Calculated properties

Fe6 H2 In1 Ni1 (space group Fm-3m) by r2SCAN → largest atomic moment 2.50 μB, magnetisation 1.81 T, size of the spin polarisation at Fermi level 50 %, lead of parallel spins over the best other order 182 meV per magnetic atom
copper(II) hydroxyfluoride (Cu(OH)F) (space group P2₁/c) by r2SCAN+rVV10 → largest atomic moment 0.71 μB, magnetisation 0.00 T, lead of parallel spins over the best other order -2 meV per magnetic atom
Br1 Cl1 Cr1 (space group I4₁md) by r2SCAN+U → largest atomic moment 3.47 μB, magnetisation 0.00 T, lead of parallel spins over the best other order -9 meV per magnetic atom
Bi2 Mn1 Rh1 (space group P-3m1) by r2SCAN+rVV10 (remark: the magnetic order is undecided) → largest atomic moment 4.10 μB, magnetisation 0.00 T, size of the spin polarisation at Fermi level 0.0 %, lead of parallel spins over the best other order -3.5 meV per magnetic atom
Ca1 Ni2 Pt3 (space group P6/mmm) by r2SCAN → largest atomic moment 0.50 μB, magnetisation 0.00 T, size of the spin polarisation at Fermi level 0.0 %, lead of parallel spins over the best other order -13.2 meV per magnetic atom
Mn4 P2 Rb1 Sb1 (space group P4mm) by r2SCAN+rVV10 → largest atomic moment 3.81 μB, magnetisation 0.00 T, size of the spin polarisation at Fermi level 0.0 %, lead of parallel spins over the best other order -286 meV per magnetic atom
La2 Ni1 O6 Re1 (space group R-3) by r2SCAN+U+rVV10 (remark: the magnetic order is undecided) → largest atomic moment 1.66 μB, magnetisation 0.09 T, lead of parallel spins over the best other order -23 meV per magnetic atom
Co1 Cu1 O5 P1 (space group C2/c) by r2SCAN+U → largest atomic moment 2.54 μB, magnetisation 0.00 T, lead of parallel spins over the best other order -25.4 meV per magnetic atom
Zn2MnS3 (space group I-4m2) by r2SCAN → largest atomic moment 4.12 μB, magnetisation 0.00 T, lead of parallel spins over the best other order -122 meV per magnetic atom
CoCrCl4 (space group P21212) by r2SCAN+U+rVV10 → largest atomic moment 3.43 μB, magnetisation 0.00 T, lead of parallel spins over the best other order -34 meV per magnetic atom
Bi1 Mn3 Sb1 (space group P-6m2) by r2SCAN → largest atomic moment 4.18 μB, magnetisation 0.00 T, size of the spin polarisation at Fermi level 0.0 %, lead of parallel spins over the best other order -34 meV per magnetic atom
Al1 Co1 V1 Zr1 (space group F-43m) by PBE → largest atomic moment 2.21 μB, magnetisation 0.57 T, lead of parallel spins over the best other order 90.8 meV per magnetic atom
Br2 Eu2 N1 (space group P-3m1) by PBE → largest atomic moment 6.42 μB, magnetisation 1.09 T, size of the spin polarisation at Fermi level 100 %, lead of parallel spins over the best other order 0.0 meV per magnetic atom
Cl12 Mg3 W2 (space group P-31m) by r2SCAN+rVV10 → largest atomic moment 1.70 μB, magnetisation 0.00 T
GdRe4GeSi (space group Cmmm) by r2SCAN → largest atomic moment 7.06 μB, magnetisation 0.00 T, size of the spin polarisation at Fermi level 0.0 %, lead of parallel spins over the best other order -2 meV per magnetic atom
Cs₅(O₂)₂(OH)₃·H₂O (space group P1) by r2SCAN (remark: the magnetic order is undecided) → largest atomic moment 0.33 μB, magnetisation 0.07 T